Simulation summary

## gaseous Co(O)H, name: hydridooxocobalt
B2GP-PLYP-D3(BJ)//ωB97X-D3(BJ) results
remark: the triplet is spin-contaminated, so the true gap may differ much
electronic energy of the triplet relative to the quintet: 0.95 eV